Benchmark for CsAuBr2I (I4/mmm)

### Lattice constant c
| source | value | notes |
|---|---|---|
| r²SCAN | 12.04 Å | calculated |
| experiment | 11.407 Å | tetragonal distorted perovskite, powder X-ray diffraction |

### Lattice constant a
| source | value | notes |
|---|---|---|
| r²SCAN | 7.951 Å | calculated |
| experiment | 7.849 Å | tetragonal distorted perovskite, powder X-ray diffraction |